[DFT-r2SCAN] α-aluminium oxide (space group R3̄c, #167), complex of hydrogen in an interstitial position and hydrogen in an interstitial position, net charge +2 e: Bader charge of Al (one atom 3.5 Å from the defect's centre) = 2.51 e, Bader charge of Al (one atom 3.6 Å from the defect's centre) = 2.51 e, Bader charge of Al (one atom 5.0 Å from the defect's centre) = 2.51 e